Computed values

With r2SCAN meta-GGA, we obtain for orthorhombic Ca8In2Al (space group No. 71) a N(EF) of 0.36 per eV per atom.